Simulation summary

Crystal & Space group & Case & Method & Bond length H-Zr (the shortest at the defect, 96-site cell, one k-point) [Å] \\
\hline
zirconium silicate (ZrSiO$_4$) & I4$_1$/amd & vacancy–H defect pair (V$_{O}$–H$_{i}$), defect charge -2, C1 point symmetry & HSE06 at r²SCAN's lattice & 1.865 \\